## cubic Sr2TiRuO6 (space group Fm-3m, #225)
DFT-HSE06 results
remark: doubtful: the cell and its end members may not have kept one structure
mixing enthalpy with respect to Pm-3m SrTiO3 and Pm-3m SrRuO3: -12.74 meV/atom

## cubic PO2 (space group Im-3, #204)
DFT (LDA) results
lowest optical phonon frequency at Γ (imaginary shown as negative): 18.81 1/cm

## tetragonal RbFe2As2 (space group I4/mmm, #139)
DFT-PBEsol results
D(E) averaged from about 0.4 eV below to about 0.4 eV above E_F: 0.776 states/eV per atom
spin polarization around the Fermi energy: -55.18 %
ω_max(Γ) of the simulation cell: 321.2 1/cm
maximum spin magnetic moment on a single atom: 0.858 Bohr magnetons

## tetragonal BaLa2Cu (space group P4mm, #99)
DFT-PBEsol results
ρ_0λ averaged over transport directions: 15.00 10⁻¹⁶ Ω m²
product of resistivity and electron mean free path in the ab plane: 14.67 10⁻¹⁶ Ω m²
ρλ product along [001]: 15.70 10⁻¹⁶ Ω m²
Poisson's ratio from the Hill-averaged bulk and shear moduli: 0.246
longitudinal wave speed c_L in a polycrystal: 2.724 km/s
polycrystalline shear wave velocity: 1.580 km/s